Calculated properties

[BEEF-vdW on rescaled rev-vdW-DF2 geometries] Ni_Mo defect 1.1 Å beneath the Si-terminated surface of tetragonal MoSi2(112) (remark: the same calculation in rev-vdW-DF2 missed its lab check on pure metals; metastable, as a structure with a displaced host atom lies lower): substitution energy (Ni taken from ferromagnetic solid Ni, Mo returned to solid Mo) = 1.10 eV, segregation energy (from the like site 5.0 Å deep, negative if this site is favored) = -0.77 eV
[transition-state theory on r2SCAN+rVV10] single W adatom on the Mo(110) surface whose outermost layer is one-quarter Al (remark: not checked against measurements; the added element's arrangement is assumed): rate per path of hopping in the easiest direction (25 °C) = 5.1e-15 s⁻¹, rate per path of hopping in the easiest direction (100 °C) = 1.1e-09 s⁻¹, rate per path of hopping in the easiest direction (250 °C) = 0.0013 s⁻¹, rate per path of hopping in the easiest direction (400 °C) = 3.2 s⁻¹